Computed values

| formula | symmetry | case | method | remark | result |
|---|---|---|---|---|---|
| B20 CoSi | P2$_1$3 | Ge substitutional on Co | DFT (PBEsol) | not checked against measurements | minimum principal component of the elastic dipole tensor (positive = expansive) 11.5 eV; second-largest principal component of the elastic dipole tensor (positive if the defect expands the lattice) 11.5 eV; largest eigenvalue of the defect force-dipole tensor (positive when the defect expands the lattice) 15.1 eV |
| bixbyite O$_3$Y$_2$ | - | N substitutional on O, lowest-energy structure taken separately for each charge | DFT (r2SCAN) | the supercell may bias an open shell's anisotropy; not checked against measurements | P$_{min}$ (q = +2, E$_F$ at VBM), lowest principal value of the elastic dipole tensor P$_{ij}$ (P > 0 for expansion) -0.3 eV; median eigenvalue of P$_{ij}$ for q = +2 and E$_F$ = E$_v$ (positive = lattice expansion) 4.6 eV; largest principal value of the elastic dipole tensor in charge state +2 with the Fermi level at the VBM (positive for lattice expansion) 10.5 eV |
| GaInO$_4$Zn | P2/m | Al substitutional on Ga complexed with a N substitutional on O, cations ordered, energetically most favourable configuration at each charge | DD-r2SCAN | the supercell may bias an open shell's anisotropy; not checked against measurements | P$_{min}$ (q = +2, E$_F$ at VBM), lowest principal value of the elastic dipole tensor P$_{ij}$ (P > 0 for expansion) 0.3 eV; median eigenvalue of P$_{ij}$ for q = +2 and E$_F$ = E$_v$ (positive = lattice expansion) 8.8 eV; largest principal value of the elastic dipole tensor in charge state +2 with the Fermi level at the VBM (positive for lattice expansion) 18.4 eV |
| C16 Al$_2$Cu | - | Mn substitutional on Cu | RPBE | not checked against measurements | minimum principal component of the elastic dipole tensor (positive = expansive) -1.0 eV; second-largest principal component of the elastic dipole tensor (positive if the defect expands the lattice) 0.8 eV; largest eigenvalue of the defect force-dipole tensor (positive when the defect expands the lattice) 0.8 eV |
| AlN | - | Ti substitutional on Al, lowest-energy structure taken separately for each charge | hybrid DFT (HSE06) | not checked against measurements | P$_{min}$ (q = -1, E$_F$ at VBM), lowest principal value of the elastic dipole tensor P$_{ij}$ (P > 0 for expansion) -0.5 eV; median eigenvalue of P$_{ij}$ for q = -1 and E$_F$ = E$_v$ (positive = lattice expansion) 15.9 eV; largest principal value of the elastic dipole tensor in charge state -1 with the Fermi level at the VBM (positive for lattice expansion) 15.9 eV |
| monoclinic HfO$_2$ | - | N substitutional on O complexed with a Si substitutional on Hf, lowest-energy structure taken separately for each charge | DFT (r2SCAN) | the supercell may bias an open shell's anisotropy; not checked against measurements | P$_{min}$ (q = +2, E$_F$ at VBM), lowest principal value of the elastic dipole tensor P$_{ij}$ (P > 0 for expansion) -9.2 eV; median eigenvalue of P$_{ij}$ for q = +2 and E$_F$ = E$_v$ (positive = lattice expansion) 2.2 eV; largest principal value of the elastic dipole tensor in charge state +2 with the Fermi level at the VBM (positive for lattice expansion) 15.2 eV |
| A-La$_2$O$_3$ | - | interstitial O, lowest-energy structure taken separately for each charge | DD-r2SCAN | not checked against measurements | lowest principal elastic dipole moment at charge 0 (positive sign: defect expands the lattice) 6.4 eV; second-largest principal component of the elastic dipole tensor for charge state 0 (positive if the defect expands the lattice) 11.2 eV; elastic dipole tensor, max. principal value (q = 0, > 0 for expansion) 15.7 eV |
| low quartz (O$_2$Si) | - | B substitutional on Si complexed with a B substitutional on Si, lowest-energy structure taken separately for each charge | DD-r2SCAN | the pair may not be bound; not checked against measurements | P$_{min}$ (q = -2, E$_F$ at VBM), lowest principal value of the elastic dipole tensor P$_{ij}$ (P > 0 for expansion) -9.3 eV; median eigenvalue of P$_{ij}$ for q = -2 and E$_F$ = E$_v$ (positive = lattice expansion) -7.6 eV; largest principal value of the elastic dipole tensor in charge state -2 with the Fermi level at the VBM (positive for lattice expansion) -3.7 eV |